Simulation summary

optB86b-vdW predicts that WAlN$_2$ (P3m1) (remark: doubtful: it includes the strain energy of another functional's geometry) has an energy of formation of -0.77 eV per atom.